Calculated properties

RPBE gives a 4-atom Al cluster on bare W-terminated WC(0001) (lowest-energy geometry found, no chemical reaction with the support) (remark: the same calculation in r2SCAN+rVV10 missed its lab check; a larger cell may hold a lower, longer shape) an E$_b$/n relative to isolated adatoms (positive = attractive) of 0.81 eV, an energy required to detach a single atom from the cluster onto the bare surface as an isolated adatom of 0.90 eV, an E$_{form}$ per atom (vs. bulk metal) of -0.43 eV, a cluster binding energy per atom with respect to atoms in vacuum (> 0 if bound) of 3.59 eV and a ΔE of fission into supported clusters of size 2 and 2 of 1.54 eV.
transition-state theory on HSE06-D3(BJ)//r2SCAN+rVV10 gives the reaction [C2H5O]* + Ru(EtCp)2 → EtCp* + [C2H5O]Ru(EtCp) (Ru(EtCp)2 = bis(ethylcyclopentadienyl)ruthenium) at a full inhibitor layer of ethanol (bound by EtOH + OH* → C2H5O* + H2O; 4.1 per nm²) on amorphous TiO2 with 4.1 OH per nm² (1.46 nm² cell, gas at 10 Pa) (remark: not checked against measurements; no saddle was found; one patch of a glass that a learned potential made; the products lie above the transition state; with estimated vibrations) a log10 of the net turnover frequency in s⁻¹ at 150 °C, neglecting competing reactions of -27.7, a log10 of the net turnover frequency in s⁻¹ at 250 °C, neglecting competing reactions of -21.7 and a log10 of the net turnover frequency in s⁻¹ at 350 °C, neglecting competing reactions of -17.7.